Calculated properties

PBEsol run on non-polar orthorhombic (Pbcn) HfO2 with Zr on 75% of the cation sites, with the dopants filling adjacent cation planes in turn, normal to the polar phase's a axis, Zr₂₄Hf₈O₆₄ cell at its equilibrium lattice parameters (remark: not checked against measurements) finished: energy relative to the polar o-phase (Pca2_1) = 96.8 meV per formula unit
PBEsol run on cation-anion co-doped m-HfO₂ (P21/c), Nb on 12.5% of cation sites, N on 6.25% of anion sites, fully relaxed Hf₂₈Nb₄O₆₀N₄ supercell, one special quasi-random structure (remark: not checked against measurements) finished: energy relative to the polar o-phase (Pca2_1) = -71.4 meV per formula unit